| Formula | Symmetry | System | Theory | Remark | Result |
|---|---|---|---|---|---|
| monoclinic HfO2 | P21/c | N on O's site, on the O site with 3 Hf neighbours at a mean 2.08 Å, net spin 1 μB at charge +4 and 0 μB at charge +3, in a metastable form at charge +4 | HISS | it has rearranged away from the named sites; one charge is never the lowest (negative U); the host also self-traps holes; such barriers missed their lab check, and real ones can be far lower | E_b,p (classical, CC diagram, q = +3 before capture) 0.01 eV; Marcus activation energy for hole capture by the defect in charge state +3 0.01 eV |
| β-Ga₂O₃ | - | oxygen divacancy, on the O site with 3 Ga neighbours at a mean 1.91 Å and the O site with 3 Ga neighbours at a mean 1.87 Å, net spin 1 μB at charge +3 and 0 μB at charge +2, in a metastable form at charge +3 | DD-r²SCAN | one charge is never the lowest (negative U); the pair isn't bound at some charges; such barriers missed their lab check, and real ones can be far lower | electron capture barrier E_b (classical, CCD, initial charge state q = +3) 1.10 eV; ΔE_b for e⁻ capture (Marcus), initial charge state +3 0.97 eV |
| AlN | - | germanium dopant on a nitrogen site, net spin 2 μB at charge +1 and 1 μB at charge 0 | HSE06 | the carrier changes its orbital on the way; from an extrapolated curve; such barriers missed their lab check, and real ones can be far lower | electron capture barrier E_b (classical, CCD, initial charge state q = +1) 2.00 eV; E_b,p (classical, CC diagram, q = 0 before capture) 1.19 eV |
| CuAu-I ordered In₀.₅Ga₀.₅As | P4̄m2, tetragonal | gallium-site vacancy, net spin 0 μB at charge -1 and 1 μB at charge -2 | HSE06 | the spin is unsure; may be a broken-symmetry spin state; the carrier changes its orbital on the way; such barriers missed their lab check, and real ones can be far lower | electron capture barrier E_b (classical, CCD, initial charge state q = -1) 0.00 eV |
| α-quartz SiO2 | P3221 | interstitial Cu, net spin 0 μB at charge +1 and 1 μB at charge 0 | HISS | one charge is never the lowest (negative U); one vibration describes it poorly; from an extrapolated curve; such barriers missed their lab check, and real ones can be far lower | electron capture barrier E_b (classical, CCD, initial charge state q = +1) 0.01 eV; ΔE_b for e⁻ capture (Marcus), initial charge state +1 0.09 eV |
| InGaZnO₄ | P2/m, monoclinic | nitrogen dopant on an oxygen site neighboring an oxygen-site vacancy, with its cations ordered, on the O site with 2 Ga + 2 Zn neighbours at a mean 2.03 Å and the O site with 3 In + 1 Zn neighbours at a mean 2.12 Å, net spin 0 μB at charge +3 and 1 μB at charge +2 | r²SCAN | one charge is never the lowest (negative U); a lower electronic state was found; the pair isn't bound at some charges; an unsure charge correction; one charge would lose its carrier to a band; one vibration describes it poorly; from an extrapolated curve; such barriers missed their lab check, and real ones can be far lower | electron capture barrier E_b (classical, CCD, initial charge state q = +3) 0.65 eV |
| Si | - | substitutional beryllium, net spin 1 μB at charge -1 and 0 μB at charge -2 | HISS | such barriers missed their lab check, and real ones can be far lower | electron capture barrier E_b (classical, CCD, initial charge state q = -1) 0.24 eV; ΔE_b for e⁻ capture (Marcus), initial charge state -1 0.41 eV; Marcus activation energy for hole capture by the defect in charge state -2 0.15 eV |
| Ge | - | substitutional carbon neighboring an interstitial hydrogen atom, net spin 1 μB at charge 0 and 0 μB at charge -1, in a metastable form at charge -1 | HSE06 | such barriers missed their lab check, and real ones can be far lower | electron capture barrier E_b (classical, CCD, initial charge state q = 0) 0.00 eV; ΔE_b for e⁻ capture (Marcus), initial charge state 0 0.00 eV; Marcus activation energy for hole capture by the defect in charge state -1 0.12 eV |
| Si2N2O | Cmc21 | Zn on Si's site, net spin 2 μB at charge 0 and 1 μB at charge -1, in a metastable form at charge -1 | HISS | from an extrapolated curve; such barriers missed their lab check, and real ones can be far lower | E_b,p (classical, CC diagram, q = -1 before capture) 0.16 eV |
| GaN | - | rhodium dopant on a gallium site, net spin 0 μB at charge +2 and 1 μB at charge +1 | r²SCAN | from an extrapolated curve; such barriers missed their lab check, and real ones can be far lower | electron capture barrier E_b (classical, CCD, initial charge state q = +2) 0.74 eV |
| 4H-SiC | P63mc | Co on Si's site, on the hexagonal site of Si, net spin 4 μB at charge -1 and 3 μB at charge -2 | HISS | the spin is unsure; such barriers missed their lab check, and real ones can be far lower | electron capture barrier E_b (classical, CCD, initial charge state q = -1) 1.87 eV; ΔE_b for e⁻ capture (Marcus), initial charge state -1 1.70 eV; Marcus activation energy for hole capture by the defect in charge state -2 2.30 eV |
| InP | - | gallium dopant on a phosphorus site, net spin 0 μB at charge +4 and 1 μB at charge +3, in a metastable form at charge +3 | HSE06 | it has rearranged away from the named sites; one charge is never the lowest (negative U); such barriers missed their lab check, and real ones can be far lower | E_b,p (classical, CC diagram, q = +3 before capture) 0.00 eV; Marcus activation energy for hole capture by the defect in charge state +3 0.01 eV |
| zinc-blende GaAs | F-43m | Si on Ga's site next to a vacancy of As, net spin 0 μB at charge 0 and 1 μB at charge -1 | r²SCAN | the same atoms are lower as another defect; one vibration describes it poorly; such barriers missed their lab check, and real ones can be far lower | electron capture barrier E_b (classical, CCD, initial charge state q = 0) 0.07 eV; ΔE_b for e⁻ capture (Marcus), initial charge state 0 0.06 eV |
| HfZrO4 | Pc | vacancy of Zr, net spin 0 μB at charge -2 and 1 μB at charge -3, in a metastable form at charge -3 | r²SCAN | one charge is never the lowest (negative U); one vibration describes it poorly; from an extrapolated curve; such barriers missed their lab check, and real ones can be far lower | electron capture barrier E_b (classical, CCD, initial charge state q = -2) 0.08 eV |
| α-Al₂O₃ | - | sulfur dopant on an oxygen site, net spin 0 μB at charge +4 and 1 μB at charge +3 | HSE06 | it has rearranged away from the named sites; one charge is never the lowest (negative U); an unsure charge correction; the carrier changes its orbital on the way; from an extrapolated curve; such barriers missed their lab check, and real ones can be far lower | electron capture barrier E_b (classical, CCD, initial charge state q = +4) 0.68 eV |
| beta-Si₃N₄ | - | interstitial carbon atom, net spin 1 μB at charge -1 and 0 μB at charge -2, in a metastable form at charge -2 | DD-r²SCAN | one vibration describes it poorly; such barriers missed their lab check, and real ones can be far lower | electron capture barrier E_b (classical, CCD, initial charge state q = -1) 1.70 eV; ΔE_b for e⁻ capture (Marcus), initial charge state -1 0.20 eV; Marcus activation energy for hole capture by the defect in charge state -2 1.51 eV |
| GaP | - | oxygen dopant on a phosphorus site neighboring a zinc dopant on a gallium site, net spin 0 μB at charge 0 and 1 μB at charge -1 | HSE06 | one charge is never the lowest (negative U); one vibration describes it poorly; such barriers missed their lab check, and real ones can be far lower | electron capture barrier E_b (classical, CCD, initial charge state q = 0) 0.14 eV |
| bixbyite In₂O₃ | Ia3̄, cubic | sulfur dopant on an oxygen site, net spin 1 μB at charge +1 and 0 μB at charge 0 | r²SCAN | one charge is never the lowest (negative U); the host also self-traps holes; from an extrapolated curve; such barriers missed their lab check, and real ones can be far lower | E_b,p (classical, CC diagram, q = 0 before capture) 0.02 eV; Marcus activation energy for hole capture by the defect in charge state 0 0.04 eV |
| zinc-blende SiGe | F-43m | Pt on Si's site, an ordered alloy, net spin 1 μB at charge +1 and 2 μB at charge 0 | DD-r²SCAN | the same atoms are lower as another defect; the spin is unsure; from an extrapolated curve; such barriers missed their lab check, and real ones can be far lower | electron capture barrier E_b (classical, CCD, initial charge state q = +1) 1.23 eV; E_b,p (classical, CC diagram, q = 0 before capture) 0.22 eV |
| ZnO | - | interstitial nitrogen atom, net spin 1 μB at charge +2 and 2 μB at charge +1, in a metastable form at charge +2 | HISS | one charge is never the lowest (negative U); such barriers missed their lab check, and real ones can be far lower | E_b,p (classical, CC diagram, q = +1 before capture) 0.21 eV |
| HfSiO4 | I41/amd | vacancy of Hf, net spin 2 μB at charge +2 and 1 μB at charge +1, in a metastable form at charge +1 | DD-r²SCAN | from an extrapolated curve; such barriers missed their lab check, and real ones can be far lower | E_b,p (classical, CC diagram, q = +1 before capture) 0.00 eV |
| m-ZrO₂ | - | rhenium dopant on a zirconium site, net spin 1 μB at charge -2 and 0 μB at charge -3 | HSE06 | one charge is never the lowest (negative U); the spin is unsure; one vibration describes it poorly; such barriers missed their lab check, and real ones can be far lower | electron capture barrier E_b (classical, CCD, initial charge state q = -2) 0.25 eV; ΔE_b for e⁻ capture (Marcus), initial charge state -2 0.08 eV |
| diamond (C) | - | monovacancy, net spin 1 μB at charge +1 and 0 μB at charge 0 | DD-r²SCAN | the spin is unsure; may be a broken-symmetry spin state; such barriers missed their lab check, and real ones can be far lower | E_b,p (classical, CC diagram, q = 0 before capture) 0.73 eV; Marcus activation energy for hole capture by the defect in charge state 0 0.74 eV |